Calculated properties

According to r2SCAN meta-GGA, ZrAl$_3$ (I4/mmm, #139) (D0₂₃ type, shear strain on (010) along [100], other five stress components kept at zero) has an ε$_⊥$ (normal to the slip plane) at shear strain γ = 1.4% of 0.0 %, an ε$_⊥$ (normal to the slip plane) at shear strain γ = 3.5% of 0.2 %, an ε$_⊥$ (normal to the slip plane) at shear strain γ = 7% of 0.6 %, an ε$_⊥$ (normal to the slip plane) at shear strain γ = 10.5% of 1.3 %, an ε$_⊥$ (normal to the slip plane) at shear strain γ = 14% of 2.3 % and an ε$_⊥$ (normal to the slip plane) at shear strain γ = 17.5% of 3.6 %. According to r2SCAN meta-GGA, InAs (F$\bar{4}$3m, #216) ((111)[11$\bar{2}$] shear at a constant hydrostatic pressure of 8 GPa, other stress components relaxed, stress and strain relative to the hydrostatic state) has an ε$_⊥$ (normal to the slip plane) at shear strain γ = 1.4% of 0.0 %, an ε$_⊥$ (normal to the slip plane) at shear strain γ = 3.5% of 0.0 %, an ε$_⊥$ (normal to the slip plane) at shear strain γ = 7% of 0.0 %, an ε$_⊥$ (normal to the slip plane) at shear strain γ = 10.5% of 0.0 %, an ε$_⊥$ (normal to the slip plane) at shear strain γ = 14% of -0.1 % and an ε$_⊥$ (normal to the slip plane) at shear strain γ = 17.5% of -0.3 %. At the r2SCAN meta-GGA level, Ru (Fm-3m) (in shear on (111) along [11-2], other stresses relaxed) shows an ε$_⊥$ (normal to the slip plane) at shear strain γ = 1.4% of 0.0 %, an ε$_⊥$ (normal to the slip plane) at shear strain γ = 3.5% of 0.1 % and an ε$_⊥$ (normal to the slip plane) at shear strain γ = 7% of 0.2 %. At the r2SCAN meta-GGA level, NiGe (Pnma, #62) (MnP-type, b < a < c, (010)[001] shear, all other stress components relaxed) shows an ε$_⊥$ (normal to the slip plane) at shear strain γ = 10.5% of 1.3 %. According to r2SCAN meta-GGA, SrF$_2$ (Fm$\bar{3}$m, #225) (fluorite structure, (111)[11$\bar{2}$] shear, other stress components relaxed) (remark: past the first instability in r2SCAN) has an ε$_⊥$ (normal to the slip plane) at shear strain γ = 24.5% of 1.4 %, an ε$_⊥$ (normal to the slip plane) at shear strain γ = 28% of 2.0 %, an ε$_⊥$ (normal to the slip plane) at shear strain γ = 31.5% of 2.3 %, an ε$_⊥$ (normal to the slip plane) at shear strain γ = 32.4% of 2.3 %, an ε$_⊥$ (normal to the slip plane) at shear strain γ = 33.2% of 2.0 % and an ε$_⊥$ (normal to the slip plane) at shear strain γ = 35% of 1.5 %. At the r2SCAN meta-GGA level, HfSi2 (Cmcm) (C49 structure, axes c < a < b, in shear on (010) along [001], other stresses relaxed) shows an ε$_⊥$ (normal to the slip plane) at shear strain γ = 1.4% of 0.0 %, an ε$_⊥$ (normal to the slip plane) at shear strain γ = 3.5% of 0.1 %, an ε$_⊥$ (normal to the slip plane) at shear strain γ = 7% of 0.4 %, an ε$_⊥$ (normal to the slip plane) at shear strain γ = 10.5% of 0.9 %, an ε$_⊥$ (normal to the slip plane) at shear strain γ = 14% of 1.7 % and an ε$_⊥$ (normal to the slip plane) at shear strain γ = 17.5% of 2.6 %. According to r2SCAN meta-GGA, CdTe (F$\bar{4}$3m, #216) (fully relaxed (001)[110] shear deformation) has an ε$_⊥$ (normal to the slip plane) at shear strain γ = 1.4% of 0.0 %, an ε$_⊥$ (normal to the slip plane) at shear strain γ = 3.5% of 0.1 %, an ε$_⊥$ (normal to the slip plane) at shear strain γ = 7% of 0.5 %, an ε$_⊥$ (normal to the slip plane) at shear strain γ = 10.5% of 1.1 %, an ε$_⊥$ (normal to the slip plane) at shear strain γ = 14% of 1.8 % and an ε$_⊥$ (normal to the slip plane) at shear strain γ = 17.5% of 2.6 %. At the r2SCAN meta-GGA level, HfO$_2$ (Pca2$_1$, #29) (polar orthorhombic, axes b < c < a, shear on the (001) plane along [100], other stress components relaxed) (remark: past the peak, where the crystal may have given way) shows an ε$_⊥$ (normal to the slip plane) at shear strain γ = 7.9% of 0.4 %.